We ran PBEsol on OsRhAl2(110) (space group Fm-3m) (t_film = 8.4 Å) and found that its D(E) averaged from about 0.2 eV below to about 0.2 eV above EF is 0.591 states/eV per atom.

We ran PBEsol on the (100) surface of Pd5Cu2 (space group C2/m) (16.4 Å film) and found that its D(E) averaged from about 0.2 eV below to about 0.2 eV above EF is 1.300 states/eV per atom.

When an isolated sheet of ZrTe2 (space group P-3m1) (N = 3 layers) is calculated with PBE+D3(BJ), the D(E) averaged from about 0.2 eV below to about 0.2 eV above EF is 0.330 states/eV per atom.

When the (0001) surface of FeCo2 (space group P-3m1) (6.2 Å film) is calculated with PW91, the D(E) averaged from about 0.2 eV below to about 0.2 eV above EF is 1.132 states/eV per atom, the spin polarization near the Fermi level is -71.02 % and the maximum local spin moment is 2.568 μB.

When a film with its surfaces parallel to the (100) planes of BaAl4 (thickness t ≈ 9 Å) is calculated with revPBE, the D(E) averaged from about 0.2 eV below to about 0.2 eV above EF is 0.504 states/eV per atom.

When the (001) surface of rock-salt HfC (space group Fm-3m) (18.4 Å film) is calculated with PBEsol, the D(E) averaged from about 0.2 eV below to about 0.2 eV above EF is 0.117 states/eV per atom.

When an isolated sheet of VSe2 (space group P-3m1) (N = 3 layers) is calculated with LDA (remark: not the ground state), the D(E) averaged from about 0.2 eV below to about 0.2 eV above EF is 0.761 states/eV per atom and the maximum local spin moment is 0.000 μB.

We ran rev-vdW-DF2 on an isolated sheet of HfPtSe3Te (space group Pm) (layer number N = 1) and found that its D(E) averaged from about 0.2 eV below to about 0.2 eV above EF is 0.304 states/eV per atom.